Calculated properties

Formula  Space group  Case  Method  Remark  Result
bare Ru(0001)  -  ordered monolayer of the phosphonic acid C10H6F17O3P (R-PO(OH)2 → RPO3H* + ½ H2, R = 1H,1H,2H,2H-perfluorodecyl)  r2SCAN+rVV10 on rev-vdW-DF2 geometries  not checked against measurements; a small difference, which magnifies errors  differential reaction energy per molecule from 2.27 to 2.65 molecules/nm² (negative = favorable) -4.2 eV; differential reaction energy per molecule from 2.65 to 3.17 molecules/nm² (negative = favorable) -4.2 eV
GaN in the P63mc structure containing 6.1×10²⁰ lead impurities per cubic centimeter on 1.39% of the gallium lattice positions  -  regularly spaced neutral dopants, constrained to the pristine r2SCAN cell, no SO coupling  TASK on r2SCAN geometries  not checked against measurements; one dopant per cell can't show mixed charge states  ratio of free-carrier concentration in the host bands to dopant concentration 0.00
beta-Si3N4  P63/m  Si on N's site next to Ti on Si's site, charge +2, spin 3/2, on the N site with 3 Si at a mean 1.74 Å, about Cs symmetry, nucleus: Ti with 5 N at 2.34 to 2.75 Å and 3 Si at 2.56 to 2.66 Å, part of the defect and with the most spin  r2SCAN on HSE06 geometries  transition-metal guests' couplings missed their lab check; the ground state is unsure; the orbital term is left out, and may be large; in a test radical the isotropic part was over 25% off the all-electron value  dipolar hyperfine constant T for ⁴⁷Ti (A∥ = a_iso + 2T) 0.80 MHz
amorphous InGaZnO4 (cooled at 270 K/ps)  -  O atom (neighbours Ga at 1.82 Å (which has 4 O), Ga at 1.88 Å (4 O), In at 2.28 Å (6 O); 2.59 Å from the defect) at an O vacancy (charge 0; the missing O was bonded to 2 In and 1 Ga; nearest metals In at 1.7 Å, In at 2.1 Å, Ga at 2.4 Å, Ga at 3.1 Å and Ga at 3.4 Å), 1 eV broadening, energy scale calibrated to ZnO's measured peak  LAK with a full core hole on r2SCAN geometries  not checked against measurements; a learned potential made the glass; the structure isn't a minimum in HSE06  absolute height of the 1st of 3 peaks in the oxygen K-edge absorption spectrum 1.35 Mb; O K-edge absorption cross section at the 2nd of 3 peaks 0.60 Mb; photoabsorption cross-section σ at the 3rd of 3 O K-edge peaks 0.35 Mb
hexagonal AlN (aluminum nitride)  P63mc  Fe substituting for Al at an undissociated basal screw dislocation, Burgers vector 1/3⟨11-20⟩, line along ⟨11-20⟩, core structure: shuffle set, in the middle of a six-membered ring, one defect per 12.4 Å of line  HSE06 on r2SCAN geometries  the same calculation in r2SCAN missed its lab check in Si  E_b to the dislocation (E_b > 0 attractive), E_F at midgap, q_core = -1, q_bulk = 0 0.68 eV; dislocation binding energy of the defect with charge +1, positive if attractive 1.01 eV; dislocation binding energy of the defect with charge 0, positive if attractive 0.52 eV; dislocation binding energy of the defect with charge -1, positive if attractive 1.24 eV; dislocation binding energy of the defect with charge -2, positive if attractive 1.82 eV
a Ge dangling bond (backed by three Ge) near the interface of GeO2 on Ge(111)  -  1.0 Å into the Ge from interface 1, total charge 0, reaction: Ge• + H2 → Ge-H + H  r2SCAN + transition-state theory with a kT/h prefactor  one path at one site in one model; the released atom ends up bonded, not free; may include a change elsewhere in the stack; the reactants have a lower arrangement; not checked against measurements  lg(k_f/s⁻¹), ZPE-corrected, at 125 °C 2.1; lg(k_f/s⁻¹), ZPE-corrected, at 400 °C 6.8
amorphous gallium zinc oxide with an atomic Ga:Zn ratio of 1:1  -  O atom (bonded to 1 Ga and 3 Zn; 3.20 Å from the defect) at an O vacancy holding two H (charge +2; as one H on metal and a hydroxyl; the missing O was bonded to 1 Ga and 2 Zn; nearest metals Ga at 1.7 Å, Zn at 2.1 Å, Zn at 2.1 Å, Zn at 2.9 Å and Zn at 3.8 Å)  r²SCAN  not checked against measurements; a learned potential made the glass; without the cell's charged background, about 0.2 eV higher per unit of positive charge; with the core hole its sign may differ  initial-state ΔBE(O 1s) vs. the O mean in the defect-free film -0.19 eV; defect-induced initial-state shift in the O 1s binding energy of the same atom 0.14 eV
clean Al(111)  -  ordered monolayer of the carboxylic acid C13H26O2 (R-COOH → RCOO* + ½ H2, R = dodecyl), 4.84 molecules per square nanometre, with 1 in the computational cell  optB88-vdW on rev-vdW-DF2 geometries  this kind of calculation missed its lab check; such changes were mostly too negative; noisy by about 0.05 eV; a thicker slab binds a little more weakly  coating-induced work function change -1.70 eV